compound	space group	case	method	remark	result
tetragonal Hf$_{4}$MoPd$_{3}$ (110) surface	P4/mmm	6.9 Å thin film	DFT-HSE06	-	calculated band gap 0.00 eV
rhombohedral RbCaCl$_{3}$ (11$\bar{2}$0) surface	R3c	11.3 Å thin film	DFT-HSE06	-	ionisation energy 7.98 eV
tetragonal Cs$_{4}$RuO$_{4}$ (001) surface	I4/m	11.8 Å thin film	DFT-PBEsol	not the ground state	maximum local spin moment 1.065 Bohr magnetons
orthorhombic La$_{2}$Pd$_{4}$GaAl$_{3}$	C222	neutral vacancy on the aluminum sublattice (4-fold site), 30 atoms per supercell	DFT-HSE06	-	average DOS within approximately ±0.4 eV of the Fermi level 0.548 states/eV per atom
tetragonal Na$_{5}$HCl$_{4}$ (100) surface	I4/mmm	7.8 Å thin film	DFT-PBEsol	-	ionisation energy 5.19 eV
tetragonal TiPd$_{3}$Zn$_{2}$ (110) surface	P4/mmm	8.1 Å thin film	HSE03	-	calculated band gap 0.00 eV
rhombohedral Mn$_{3}$PtS$_{8}$	R$\bar{3}$m	-	PBEsol+DMFT	-	maximum dynamically screened moment of a d shell in the paramagnetic state 3.194 Bohr magnetons; largest instantaneous d-electron local moment 3.421 Bohr magnetons
ilmenite-type MgTiO$_{3}$	-	iridium-for-magnesium substitution, on 1 of 8 sublattice sites	DFT-HSE06	doubtful: it includes the strain energy of another functional's geometry	substitution energy 7.12 eV
gray As	R$\bar{3}$m	free-standing 2D crystal, 2-layer	r2SCAN+D4	doubtful	cleavage energy 0.34 J/m^2
tetragonal Li$_{4}$OBr$_{2}$ (100) surface	I4/mmm	5.8 Å thin film	DFT-r2SCAN	-	E$_{vac}$ − E$_{CBM}$ 1.65 eV
monoclinic Zr$_{2}$VCo$_{2}$Cu	C2/m	-	HSE12s	-	V/N 14.5 Å³/atom
CaCu6Sb4	P3	neutral Ca-on-Sb antisite (9-fold site), 33-atom cell	DFT-PBEsol	-	average DOS within approximately ±0.4 eV of the Fermi level 0.369 states/eV per atom
ZrTeHI	R3m	sheet, 4 layers	r2SCAN+D3(BJ)	doubtful	work function Φ 2.79 eV
V3Ru4Ni	I4/mmm	(100) surface, 10.5 Å film	r2SCAN+rVV10	-	calculated band gap 0.00 eV
Sc$_{5}$NiAg$_{4}$	-	(110)-oriented slab, ≈9-Å-thick layer with the outermost Ag substituted by Au, indices in the ordered crystal's lattice basis	DFT-HSE06	-	work function Φ 3.42 eV
monoclinic Co$_{7}$Ag	Cm	-	MACE-MPA-0 (machine-learned potential)	-	V/N 11.8 Å³/atom
Cu2Sb2Se5	C2/m	sheet, 1 layer	HSE06+D3(BJ)	doubtful: it includes the strain energy of another functional's geometry	heat of formation 0.03 eV/atom
orthorhombic SrHN (001) surface	Cmcm	16.3 Å thin film	DFT (LDA)	-	ionisation energy 3.00 eV
tetragonal BaAu$_{2}$AlSn	P4/nmm	neutral antisite tin on the gold sublattice (4-fold site), 30 atoms per supercell	DFT-r2SCAN	doubtful: a label or description may not fit the structure that was computed	average DOS within approximately ±0.4 eV of the Fermi level 0.418 states/eV per atom
Ti3WMo2B4	Amm2	neutral N interstitial, 30-atom cell	DFT-r2SCAN	-	average DOS within approximately ±0.4 eV of the Fermi level 0.304 states/eV per atom
orthorhombic Ta$_{4}$ScV$_{7}$	Cmm2	dopants close together	DFT-HSE06	doubtful: the average over energy may be far from the value at the Fermi level itself, and can even change the other way	average DOS within approximately ±0.4 eV of the Fermi level 0.976 states/eV per atom
IrMo3PtRu	Amm2, #38	neutral Ru on the Pt site (site 1 of 2), 36-atom cell, μi = μi(pure element)	DFT-PBEsol	-	ΔE$_{f}$ 0.42 eV
monoclinic TaV$_{2}$SnS$_{8}$	P2/m	indium-for-vanadium substitution (site 2 of 2), on 1 of 4 sublattice sites	rVV10	-	substitution energy 1.59 eV
Sb2STe2	-	sheet	DFT-PBEsol	doubtful	ionisation energy 5.22 eV